Ir3Cd2P (P4132) by DFT (r2SCAN) => density ρ 14.64 g/cm³, E_compound − E_competing phases 123 meV/atom, cohesive energy 4.63 eV/atom, total density of states (TDOS) at EF 0.19 per eV per atom
1T-NiTe2 (P-3m1) by r2SCAN+rVV10 => shear modulus μ 27 GPa, Young's modulus E 69 GPa
Mg2PCl (I-42d) by DFT (r2SCAN) => shear modulus μ 9 GPa, Young's modulus E 24 GPa
(023)-oriented Li9MgIrPd7In6 surface (P2) by r2SCAN+rVV10 => surface energy 1.15 J/m^2
ordered WTe0.5Se1.5 (P63/mmc) by r2SCAN+rVV10 => bulk modulus B 47 GPa
Sr7Sn23Sb2O32 (P1) by hybrid DFT (HSE06) => computed Eg 1.40 eV
(100)-oriented AlCrTa2O8 surface (Imm2) by DFT (r2SCAN) => surface energy 1.12 J/m^2
NaZr6C2 (R-3m) by DFT (r2SCAN) => V/N 20.4 Å3/atom